Calculated properties

| crystal | symmetry | case | functional | surface formation energy [J m⁻²] |
|---|---|---|---|---|
| Cd3 S3 Te1 Zn1 | Cm, No. 8 | (010) surface, 10.3-Å-thick slab | PET-MAD-S 1.6 (machine-learned potential) | 0.26 |